VWRh4 [P2/m, No. 10] | SOGGA11 (remark: doubtful: it includes the strain energy of another functional's geometry) | energy of mixing from WRh2 and VRh2 in the I4/mmm structure -4.135 meV/atom